Q: What does DFT (LDA) give for ZnO (under +4.5% shear between [1-100] and [11-20])?
A: The lowest optical phonon at the zone centre (negative if imaginary) is 86.37 cm⁻¹.

Task: estimate the DFT-r2SCAN result for V2Sn (space group I4/mmm) (+1% biaxial strain in the (100) plane).
Answer: lowest optical phonon at the zone centre (negative if imaginary) 174.6 cm⁻¹

Q: What does DFT-r2SCAN give for Cu2MgSiTe4 (space group I-42m, tetragonal)?
A: The lowest optical phonon at the zone centre (negative if imaginary) is 51.78 cm⁻¹.

Task: estimate the DFT-PBEsol result for AlZn2Mo (space group P4/mmm, tetragonal) (under +1.5% shear between [100] and [001]).
Answer: lowest optical phonon at the zone centre (negative if imaginary) 168.9 cm⁻¹

Task: estimate the optPBE-vdW result for RhBaSbO6 (space group P312, trigonal).
Answer: lowest optical phonon at the zone centre (negative if imaginary) 89.05 cm⁻¹

Q: What does DFT-PBEsol give for Hg2AuBSe2S2 (space group Pmn2_1, orthorhombic)?
A: The lowest optical phonon at the zone centre (negative if imaginary) is 26.87 cm⁻¹.

Q: What does DFT-r2SCAN give for InCu2Sn4 (space group R-3m) (+2% biaxial strain in the (11-20) plane, other dimensions held)?
A: The lowest optical phonon at the zone centre (negative if imaginary) is 48.05 cm⁻¹.

Q: What does DFT-r2SCAN give for Bi2ZrCa (space group R-3m, rhombohedral) ([1-100] axis strained uniaxially by -1.2%)?
A: The lowest optical phonon at the zone centre (negative if imaginary) is 86.47 cm⁻¹.

Q: What does DFT-PBEsol give for Ga5InP5Sb (space group P3m1, trigonal) (under biaxial strain of +2.4% in the (0001) plane, other dimensions fixed)?
A: The lowest optical phonon at the zone centre (negative if imaginary) is 36.23 cm⁻¹.

Task: estimate the PET-MAD-S 1.6+D3(BJ) (machine-learned potential) result for LiKS (space group P-6m2, hexagonal).
Answer: lowest optical phonon at the zone centre (negative if imaginary) 142.2 cm⁻¹, mean lattice thermal conductivity at 300 K 4.297 W/(m K), lattice thermal conductivity across the c axis at 300 K 4.778 W/(m K), lattice thermal conductivity along the c axis at 300 K 3.334 W/(m K) and mean lattice thermal conductivity at 300 K with a single isotope of each element 4.402 W/(m K)

Q: What does DFT-PBEsol give for ordered Sr0.25Ca0.75Te0.5S0.5 (space group Cmmm, orthorhombic) ((001) biaxial strain, ε = +1.5%)?
A: The lowest optical phonon at the zone centre (negative if imaginary) is -54.94 cm⁻¹, the mean electronic relative permittivity is 5.913 and the long-wavelength refractive index (mean over directions) is 2.432.

Q: What does DFT-HSE06 give for NaCl-type ScS ([110] axis strained uniaxially by +3.6%)?
A: The lowest optical phonon at the zone centre (negative if imaginary) is 310.9 cm⁻¹.

Q: What does DFT-r2SCAN give for Rb2MgZnSTe2 (space group Cm) (on the lattice of K2MgZnSTe2)?
A: The lowest optical phonon at the zone centre (negative if imaginary) is 58.80 cm⁻¹, the mean electronic relative permittivity is 4.657 and the long-wavelength refractive index (mean over directions) is 2.158.

Q: What does DFT-HSE06 give for Cd2GaBiO6 (space group R3) (on the lattice of Cd2AlBiO6)?
A: The lowest optical phonon at the zone centre (negative if imaginary) is 94.40 cm⁻¹.

Q: What does DFT-r2SCAN give for Lu4Ba3O9 (space group R32, rhombohedral) ((0001) biaxial strain, ε = +2%)?
A: The lowest optical phonon at the zone centre (negative if imaginary) is 20.83 cm⁻¹, the mean electronic relative permittivity is 3.994, the long-wavelength refractive index (mean over directions) is 1.998 and the birefringence (extraordinary less ordinary index) is 0.028.

Q: What does DFT-PBEsol give for BaIrRhO6 (space group P312) (-0.5% uniaxial strain along [0001])?
A: The lowest optical phonon at the zone centre (negative if imaginary) is 86.42 cm⁻¹.

Task: estimate the DFT-PBEsol result for NbTa2Hf3C6 (space group P-3m1, trigonal).
Answer: lowest optical phonon at the zone centre (negative if imaginary) 77.39 cm⁻¹, resistivity from phonons at 300 K (in the basal plane) 17.50 μΩ cm, resistivity from phonons at 300 K (along c) 16.50 μΩ cm, electron-phonon coupling constant λ 0.520 and electrons' mean free path at 300 K 6.568 nm

Task: estimate the DFT-PBEsol result for LiAu (space group I4_1/amd, tetragonal).
Answer: lowest optical phonon at the zone centre (negative if imaginary) 86.07 cm⁻¹

Task: estimate the DFT-PBEsol result for SnCaAg2Cl6 (space group R3, rhombohedral) (constrained to the Ag2PbSnCl6 lattice).
Answer: lowest optical phonon at the zone centre (negative if imaginary) 31.03 cm⁻¹, mean electronic relative permittivity 4.037, long-wavelength refractive index (mean over directions) 2.009 and birefringence (extraordinary less ordinary index) -0.060

Q: What does CHGNet 0.3.0 (machine-learned potential) give for B2Al4P5As (space group P3m1, trigonal) ((0001) biaxial strain, ε = +0.75%)?
A: The lowest optical phonon at the zone centre (negative if imaginary) is 23.82 cm⁻¹.

Q: What does optPBE-vdW give for ZrSSe (space group P2_1/m, monoclinic) ((100) biaxial strain, ε = -1.5%)?
A: The lowest optical phonon at the zone centre (negative if imaginary) is 65.89 cm⁻¹.

Task: estimate the MACE-MPA-0 (machine-learned potential) result for MoVTi2N2 (space group Imm2, orthorhombic) ([001] axis strained uniaxially by -3%).
Answer: lowest optical phonon at the zone centre (negative if imaginary) 150.6 cm⁻¹

Task: estimate the EAM (force field) result for B2 NiAl (space group Pm-3m) (+1.5% shear strain between [110] and [001]).
Answer: lowest optical phonon at the zone centre (negative if imaginary) 314.0 cm⁻¹

Q: What does DFT-HSE06 give for ordered CaHf0.5Zr0.5P2 (space group P2/m, monoclinic) (constrained to the Sr2HfZrP4 lattice)?
A: The lowest optical phonon at the zone centre (negative if imaginary) is 36.19 cm⁻¹.